Computed values

gas-phase reaction W(NMe2)6 + H2O → W(NMe2)5(OH) + HNMe2
functional: PBE0-D3(BJ)
remark: not checked against measurements
298 K reaction enthalpy: -20.2 kJ mol⁻¹
reaction entropy at a temperature of 298 K and a pressure of 1 bar: 62 J/(mol K)

the gas-phase reaction Rh(acac)(cod) + H2 → RhH(cod) + Hacac, acac: acetylacetonato, cod: 1,5-cyclooctadiene
functional: ωB97M(2)//PBE0-D3(BJ)
remark: not checked against measurements
298 K reaction enthalpy: 193.6 kJ mol⁻¹

gas-phase ligand exchange between HfI4 and Si2H6 to form HfHI3 and SiH3SiH2I
functional: PW6B95-D3(BJ)//ωB97X-D3(BJ)
remark: not checked against measurements
ΔHr(T = 298 K): 114.6 kJ mol⁻¹

gas-phase reaction Nb(CH3)3Cl2 → Nb(CH3)2Cl2 + CH3
functional: PBE0-D3(BJ)
remark: not checked against measurements
ΔHr(T = 298 K): 189.3 kJ mol⁻¹
entropy change on reaction at a temperature of 298 K and a pressure of 1 bar: 177 J/(mol K)

the gas-phase reaction In(NMe2)3 + HF → InF(NMe2)2 + HNMe2
functional: r²SCAN-D4//PBE0-D3(BJ)
remark: not checked against measurements
298 K reaction enthalpy: -75.9 kJ mol⁻¹

the gas-phase oxidative addition Rh(acac) + H2O → RhH(acac)(OH), acac: acetylacetonate
functional: r²SCAN-D4//ωB97X-D3(BJ)
remark: the same calculation in ωB97M-V missed its lab check on transition metals' reaction enthalpies; a ground state's spin is unsure
ΔHr(T = 298 K): -118.5 kJ mol⁻¹

the gas-phase reaction Rh(allyl)(chd) + H2 → RhH(chd) + propene, chd: 1,3-cyclohexadiene
functional: PBE0-D3(BJ)
remark: not checked against measurements
298 K reaction enthalpy: 115.4 kJ mol⁻¹
reaction entropy at a temperature of 298 K and a pressure of 1 bar: 74 J/(mol K)

gas-phase reaction Al(CH3)I2 → Al(CH3)I + I
functional: RPBE//PBE0-D3(BJ)
remark: not checked against measurements
ΔHr(T = 298 K): 300.3 kJ mol⁻¹

gas-phase reaction Co(acac)3 + HF → CoF(acac)2 + Hacac, acac: acetylacetonato
functional: r²SCAN-D4//PBE0-D3(BJ)
remark: not checked against measurements; the functionals disagree widely; a ground state's spin is unsure
298 K reaction enthalpy: 108.9 kJ mol⁻¹

gas-phase reaction Al(C2H5)3 → Al(C2H5) + CH3CH2CH2CH3
functional: r²SCAN+rVV10//PBE0-D3(BJ)
remark: not checked against measurements
ΔHr(T = 298 K): 138.9 kJ mol⁻¹

the gas-phase ligand exchange Hf(N(CH3)2)4 + BH3 → HfH(N(CH3)2)3 + BH2N(CH3)2
functional: ωB97M-V//ωB97X-D3(BJ)
remark: not checked against measurements
ΔHr(T = 298 K): -75.9 kJ mol⁻¹
ΔG of reaction at 100 °C and 1 bar: -78.1 kJ mol⁻¹
ΔG of reaction at 200 °C and 1 bar: -79.9 kJ mol⁻¹
ΔG of reaction at 300 °C and 1 bar: -81.9 kJ mol⁻¹
ΔG of reaction at 400 °C and 1 bar: -84.0 kJ mol⁻¹

gas-phase reaction TeHEt → TeH2 + C2H4
functional: CCSD(T)//PBE0-D3(BJ)
remark: not checked against measurements
298 K reaction enthalpy: 92.2 kJ mol⁻¹

the gas-phase reaction Zr(NHEt)(NMe2)3 → Zr(NH2)(NMe2)3 + C2H4
functional: CCSD(T)//PBE0-D3(BJ)
remark: not checked against measurements
298 K reaction enthalpy: 64.3 kJ mol⁻¹

gas-phase reaction cyclo[C(CH2CH3)(SiI3)CHCHCHCH] → EtCp + SiI3
functional: RPBE//PBE0-D3(BJ)
remark: not checked against measurements
ΔHr(T = 298 K): 167.2 kJ mol⁻¹

gas-phase ligand exchange between InCl3 and Al(CH3)3 to form In(CH3)Cl2 and Al(CH3)2Cl
functional: ωB97M-V//ωB97X-D3(BJ)
remark: not checked against measurements
ΔHr(T = 298 K): -72.4 kJ mol⁻¹
ΔG of reaction at 100 °C and 1 bar: -79.4 kJ mol⁻¹
ΔG of reaction at 200 °C and 1 bar: -81.3 kJ mol⁻¹
ΔG of reaction at 300 °C and 1 bar: -83.2 kJ mol⁻¹
ΔG of reaction at 400 °C and 1 bar: -85.0 kJ mol⁻¹

gas-phase reaction between WO2Cl2 and SiF2 yielding the insertion product WO2(SiClF2)Cl
functional: PBE0-D3(BJ)//ωB97X-D3(BJ)
remark: the same calculation in ωB97M-V missed its lab check on transition metals' reaction enthalpies; a species has a lower, rearranged form
ΔHr(T = 298 K): -112.1 kJ mol⁻¹

gas-phase reaction Si(OMe)3(OiPr) → Si(OH)(OMe)3 + propene
functional: PBE0-D3(BJ)
remark: not checked against measurements
298 K reaction enthalpy: 70.6 kJ mol⁻¹
reaction entropy at a temperature of 298 K and a pressure of 1 bar: 184 J/(mol K)

MoO2Br2 + NH3 → Mo(NH2O)(OH)Br2 (addition, gas phase)
functional: PW6B95-D3(BJ)//ωB97X-D3(BJ)
remark: not checked against measurements
ΔHr(T = 298 K): 178.9 kJ mol⁻¹

gas-phase reaction Se(nPr)2 → SeH(nPr) + propene
functional: PBE0-D3(BJ)
remark: not checked against measurements
298 K reaction enthalpy: 93.0 kJ mol⁻¹
reaction entropy at a temperature of 298 K and a pressure of 1 bar: 184 J/(mol K)

gas-phase reaction Ru(chd)(CO)2 + Si(OH)3(Si(OH)3) → Ru(Si(OH)3)2(chd)(CO)2, second reactant: a molecular model of an oxygen vacancy, which is an Si-Si bond; surface modeled: silica; chd: 1,3-cyclohexadiene
functional: ωB97M-V//ωB97X-D3(BJ)
remark: not checked against measurements
ΔHr(T = 298 K): -197.9 kJ mol⁻¹
ΔG of reaction at 100 °C and 1 bar: -112.2 kJ mol⁻¹
ΔG of reaction at 200 °C and 1 bar: -89.2 kJ mol⁻¹
ΔG of reaction at 300 °C and 1 bar: -66.3 kJ mol⁻¹
ΔG of reaction at 400 °C and 1 bar: -43.6 kJ mol⁻¹

gas-phase reaction CH3I → CH3 + I
functional: ωB97M-V//PBE0-D3(BJ)
ΔHr(T = 298 K): 225.7 kJ mol⁻¹

gas-phase reaction SiCl2(CH3)2 → SiClCH3 + CH3Cl
functional: CCSD(T)//PBE0-D3(BJ)
remark: not checked against measurements
ΔHr(T = 298 K): 365.2 kJ mol⁻¹

gas-phase reaction CH3C(O)OH + Si(NH2)4 → NH3 + Si(NH2)3(OC(O)(CH3)), second reactant: a molecular model of an amino group; surface modeled: silicon nitride
functional: ωB97M-V//ωB97X-D3(BJ)
remark: not checked against measurements
ΔHr(T = 298 K): -46.1 kJ mol⁻¹
ΔG of reaction at 100 °C and 1 bar: -42.2 kJ mol⁻¹
ΔG of reaction at 200 °C and 1 bar: -40.5 kJ mol⁻¹
ΔG of reaction at 300 °C and 1 bar: -38.6 kJ mol⁻¹
ΔG of reaction at 400 °C and 1 bar: -36.6 kJ mol⁻¹

gas-phase reaction SiH3OCH3 → SiH3O + CH3
functional: rev-vdW-DF2//PBE0-D3(BJ)
remark: not checked against measurements
ΔHr(T = 298 K): 381.4 kJ mol⁻¹

gas-phase reaction ZnMe(NHtBu) → ZnMe(NH2) + Me2C=CH2
functional: PBE0-D3(BJ)
remark: not checked against measurements
298 K reaction enthalpy: 66.6 kJ mol⁻¹
reaction entropy at a temperature of 298 K and a pressure of 1 bar: 175 J/(mol K)

gas-phase ligand exchange between RhCl3 and AlH(CH3)2 to form RhHCl2 and Al(CH3)2Cl
functional: CCSD(T)//ωB97X-D3(BJ)
remark: not checked against measurements; a ground state's spin is unsure; a large T1 diagnostic
ΔHr(T = 298 K): -192.1 kJ mol⁻¹

gas-phase ligand exchange MoH2Cp2 + AlCl3 → MoHCp2Cl + AlHCl2
functional: PBE0-D3(BJ)//ωB97X-D3(BJ)
remark: not checked against measurements
ΔHr(T = 298 K): 84.6 kJ mol⁻¹

gas-phase ligand exchange between IrF6 and Al(CH3)3 to form Ir(CH3)F5 and Al(CH3)2F
functional: ωB97M-V//ωB97X-D3(BJ)
remark: not checked against measurements; strong spin-orbit coupling is left out
ΔHr(T = 298 K): -205.9 kJ mol⁻¹
ΔG of reaction at 100 °C and 1 bar: -223.6 kJ mol⁻¹
ΔG of reaction at 200 °C and 1 bar: -227.9 kJ mol⁻¹
ΔG of reaction at 300 °C and 1 bar: -232.2 kJ mol⁻¹
ΔG of reaction at 400 °C and 1 bar: -236.4 kJ mol⁻¹

gas-phase reaction Al(CH3O)I2 → Al(CH3O)I + I
functional: CCSD(T)//PBE0-D3(BJ)
remark: not checked against measurements
ΔHr(T = 298 K): 335.1 kJ mol⁻¹

the gas-phase abstraction TiI4 + CH3 → TiI3 + CH3I
functional: CCSD(T)//ωB97X-D3(BJ)
remark: the same calculation in ωB97M-V missed its lab check on transition metals' reaction enthalpies
ΔHr(T = 298 K): 12.0 kJ mol⁻¹

the gas-phase ligand exchange ScCl3 + SiH(CH3)3 → ScHCl2 + SiCl(CH3)3
functional: r²SCAN-D4//ωB97X-D3(BJ)
remark: not checked against measurements
ΔHr(T = 298 K): 112.9 kJ mol⁻¹

gas-phase reaction CH2CCO → CH2C + CO
functional: RPBE//PBE0-D3(BJ)
remark: not checked against measurements
ΔHr(T = 298 K): 215.2 kJ mol⁻¹